DFT results

La₃Ni₂O₇ (La327) (Cmcm), neutral point defect Vac_O, O-rich chemical potential, lattice site 4c, frac. coords. [0, 0.69, 0.25] by r2SCAN+U => energy of formation 2.0 eV
GeS₃Sn (P2₁/c), point defect Geᵢ, optimal growth conditions for forming the defect by r2SCAN+rVV10 with HSE06 band edges (remark: further charges may be stable) => formation energy ΔE_f with the Fermi level at the center of the bandgap 1.44 eV
Cl₄Na₂Ti (110) surface (Pbam), terminated by Na over Cl by r2SCAN+U => energy of filled surface states above the top of the valence band 0.34 eV, directionally averaged tensile surface stress -0.3 N/m
orthorhombic aluminum molybdate, point defect Mo_Al by HSE06 hybrid DFT => ε(0/−) − E_v 5.12 eV, E_c − ε(0/−) 0.16 eV
wurtzite zinc oxide (P6₃mc), point defect Er_Zn by r2SCAN with HSE06 band edges (remark: further charges may be stable; 4f levels left out) => E_c − ε(+/0) 0.03 eV
Gd2S3-type yttrium oxide (Pnma), point defect Vac_Y, 4c site (0.18, 0.25, 0.2), most favorable growth conditions for this defect by r2SCAN with HSE06 band edges (remark: further charges may be stable) => defect formation energy at the valence band maximum (q = +1) 3.60 eV, defect formation energy at the valence band maximum (q = -1) 5.54 eV, defect formation energy at the valence band maximum (q = -2) 6.20 eV, defect formation energy at the valence band maximum (q = -3) 7.38 eV
CuGaOS (P2₁/c), point defect Fe_Cu by r2SCAN with HSE06 band edges => FWHM at 300 K of the luminescence from hole capture by a centre of charge 0 0.25 eV
Au₂BaO₄ (I4₁/a), point defect C_O, in equilibrium with the host's decomposition products by r2SCAN with HSE06 band edges (remark: further charges may be stable) => defect formation energy at the valence band maximum (q = 0) 7.22 eV, defect formation energy at the valence band maximum (q = -1) 9.44 eV, defect formation energy at the valence band maximum (q = -2) 12.15 eV